[r2SCAN+rVV10] MnSe(100) covered by AgCl(100): separation work = 0.864 J m-2, minimum interfacial distance = 2.74 Å, interface dipole potential step ΔV = -0.203 eV
[r2SCAN+rVV10 with HSE06 band edges] BaNiF6(10-10)/LaVO4(001) heterojunction: ΔEv (BaNiF6 relative to LaVO4) = -2.28 eV, ΔEc (BaNiF6 relative to LaVO4) = -3.42 eV
[r²SCAN] In2AsP(001) contacted by TiN: γ_int = 1.51 J m-2
[r²SCAN] AlHf6Ru4Y (space group P4/mmm): total magnetic moment per atom = 0.00 μB/atom
[r2SCAN+rVV10 with HSE06 band edges] I-42m Ag2ZnSnS4(001) on P63/mmc WSe2(0001): ΔEv (Ag2ZnSnS4 relative to WSe2) = -0.173 eV, ΔEc (Ag2ZnSnS4 relative to WSe2) = -0.263 eV
[r2SCAN+rVV10] P2O5(100) covered by AlF3(10-14): separation work = 0.872 J m-2, minimum interfacial distance = 1.92 Å, interface dipole potential step ΔV = 1.70 eV
[r2SCAN+rVV10] WO3(001) covered by CaWO4(001): separation work = 0.690 J m-2, minimum interfacial distance = 2.23 Å, interface dipole potential step ΔV = -0.681 eV
[r2SCAN+rVV10] MgO(100) covered by AuSn4(110), fit 2 (remark: this method failed a lab check: work of separation): separation work = 0.476 J m-2
[r2SCAN+rVV10] rhombohedral Al2O3(01-12) covered by MnIr(101), fit 2 (remark: this method failed a lab check: work of separation): separation work = 1.64 J m-2
[r2SCAN+rVV10] SnSe(100) (Pnma) covered by MgF2(100): separation work = 0.230 J m-2, minimum interfacial distance = 2.99 Å, interface dipole potential step ΔV = -0.147 eV
[r2SCAN+rVV10] CaMg2Sb2(0001) covered by NaCl(100): separation work = 0.452 J m-2, minimum interfacial distance = 2.58 Å, interface dipole potential step ΔV = -1.22 eV
[r2SCAN+rVV10 with HSE06 band edges] TiN(001) bonded to La2SiO5(100): electron injection barrier = 1.75 eV
[HSE06+SOC] interface of AlxGa1−xN (x = 0.4375) with InxGa1−xN (x = 0.125) on a (0001) GaN substrate (remark: this method failed a lab check: barrier for holes): ΔEv (Al0.4375Ga0.5625N relative to In0.125Ga0.875N) = -0.411 eV
[r2SCAN+rVV10] Tl2Ga4O9 (space group P63/mcm): shear modulus G = 74 GPa, modulus of elasticity = 197 GPa
[r²SCAN] Ga2AsP(110) contacted by Ta: γ_int = -0.140 J m-2
[r2SCAN+rVV10] cubic ZnS(110) covered by MgO(100): separation work = 0.341 J m-2, minimum interfacial distance = 2.79 Å, interface dipole potential step ΔV = -0.293 eV
[r2SCAN+rVV10] Al6Ni3Zn (space group P-3m1), partner: Al(111): Wad on Al(111) (r²SCAN+rVV10) = 2.27 J m-2, adhesion-to-cohesion ratio for contact with aluminum (111) at the r²SCAN-rVV10 level = 1.03
[r2SCAN+rVV10] SrTe(100) covered by monoclinic MoO2(010): minimum interfacial distance = 2.46 Å, interface dipole potential step ΔV = 1.93 eV
[r2SCAN+rVV10] BaZnF4(010) covered by Fe(110): minimum interfacial distance = 2.08 Å, interface dipole potential step ΔV = 1.55 eV
[r2SCAN+rVV10] YN(100) covered by Ti(0001): minimum interfacial distance = 1.99 Å, interface dipole potential step ΔV = 2.11 eV
[r2SCAN+rVV10] Fm-3m Cu(100) on Pmc21 AlGaN2(010) [wurtzite (10-10)] (remark: this method failed a lab check: work of separation): separation work = 2.18 J m-2
[HSE06+SOC] interface of MgS1−xTex (x = 0.125) with ZnSe on a (001) Zn0.875Cd0.125Se substrate: ΔEc (ZnSe relative to MgS0.875Te0.125) = -0.541 eV, ΔEv (MgS0.875Te0.125 relative to ZnSe) = -0.633 eV, theoretical Eg(MgS0.875Te0.125) = 3.43 eV, theoretical Eg(ZnSe) = 2.25 eV
[r2SCAN+rVV10] fcc Co(111) covered by cubic TaN(100), fit 2: separation work = 3.14 J m-2, minimum interfacial distance = 2.47 Å, Φ(TaN) − Φ(Co) = -1.97 eV
[r2SCAN+rVV10 with HSE06 band edges] P63mc GaN(10-10) on P21/m V2O5(001), fit 2: ΔEv (GaN relative to V2O5) = 1.63 eV, ΔEc (GaN relative to V2O5) = 2.00 eV